DFT results

Zr4IrCu (I422) / linear response in PBEsol / total EPC strength: 0.84